Calculated properties

compound; space group; theory; result
Ca₄SmO(BO₃)₃; Cm, #8; r2SCAN meta-GGA; "elastic modulus c44 27.2 GPa; elastic modulus c55 44.4 GPa; elastic modulus c66 46.1 GPa; elastic modulus c15 2.0 GPa; elastic modulus c25 0.0 GPa; elastic modulus c35 4.9 GPa"
perovskite SrIrO₃; -; r2SCAN meta-GGA; "elastic modulus c11 240 GPa; elastic modulus c12 130 GPa; elastic modulus c13 180 GPa; elastic modulus c22 310 GPa; elastic modulus c23 138 GPa; elastic modulus c33 262 GPa"
MgMo4Ir5; P4/mmm; r2SCAN meta-GGA; "elastic modulus c11 570 GPa; elastic modulus c12 86.1 GPa; elastic modulus c13 187 GPa; elastic modulus c33 393 GPa; elastic modulus c44 187 GPa; elastic modulus c66 102 GPa"
KGeTaS₅; P1̄, #2; r2SCAN meta-GGA; "elastic modulus c11 20.3 GPa; elastic modulus c12 11.6 GPa; elastic modulus c13 17.0 GPa; elastic modulus c22 72.0 GPa; elastic modulus c23 11.1 GPa; elastic modulus c33 37.8 GPa"
Zn₂VIO₇; Pc, #7; r2SCAN meta-GGA; elastic modulus c46 -1.8 GPa
Ca₂W₂N₅; C2/m, #12; r2SCAN meta-GGA; elastic modulus c46 15.1 GPa
AgBi2ScS5; Cmc21; r2SCAN meta-GGA; "elastic modulus c44 16.5 GPa; elastic modulus c55 6.3 GPa; elastic modulus c66 24.7 GPa"
FeAsTe; P21/c; r2SCAN meta-GGA; "elastic modulus c44 95.1 GPa; elastic modulus c55 84.8 GPa; elastic modulus c66 111 GPa; elastic modulus c15 2.4 GPa; elastic modulus c25 -9.9 GPa; elastic modulus c35 -25.8 GPa"
Ag₅As; Amm2, #38; r2SCAN meta-GGA; "elastic modulus c11 144 GPa; elastic modulus c12 73.2 GPa; elastic modulus c13 78.1 GPa; elastic modulus c22 132 GPa; elastic modulus c23 87.8 GPa; elastic modulus c33 123 GPa"
Sr2MgPt4Al3; P-4m2; r2SCAN meta-GGA; "elastic modulus c11 141 GPa; elastic modulus c12 56.0 GPa; elastic modulus c13 87.2 GPa; elastic modulus c33 132 GPa; elastic modulus c44 35.6 GPa; elastic modulus c66 7.7 GPa"
Sr₈Y; I4/mmm, #139; r2SCAN meta-GGA; "elastic modulus c11 29.1 GPa; elastic modulus c12 -0.1 GPa; elastic modulus c13 10.2 GPa; elastic modulus c33 24.0 GPa; elastic modulus c44 12.4 GPa; elastic modulus c66 0.9 GPa"
B33 HfPt; Cmcm; r2SCAN meta-GGA; "elastic modulus c11 226 GPa; elastic modulus c12 121 GPa; elastic modulus c13 174 GPa; elastic modulus c22 321 GPa; elastic modulus c23 154 GPa; elastic modulus c33 302 GPa"
NiMn5S8; F-43m; r2SCAN meta-GGA; "elastic modulus c11 93.9 GPa; elastic modulus c12 63.7 GPa; elastic modulus c44 39.2 GPa"
UO₂(IO₃)₂; P2₁/c, #14; r2SCAN meta-GGA; "elastic modulus c11 97.1 GPa; elastic modulus c12 7.3 GPa; elastic modulus c13 4.2 GPa; elastic modulus c22 62.4 GPa; elastic modulus c23 27.2 GPa; elastic modulus c33 30.6 GPa"
CaFePdGe2; I-4m2; r2SCAN meta-GGA; "elastic modulus c11 150 GPa; elastic modulus c12 46.5 GPa; elastic modulus c13 69.6 GPa; elastic modulus c33 150 GPa; elastic modulus c44 43.6 GPa; elastic modulus c66 38.4 GPa"
Ca₆Bi₃As; P2₁/c, #14; r²SCAN+rVV10; "elastic modulus c11 53.3 GPa; elastic modulus c12 28.9 GPa; elastic modulus c13 19.4 GPa; elastic modulus c22 69.6 GPa; elastic modulus c23 23.3 GPa; elastic modulus c33 44.9 GPa"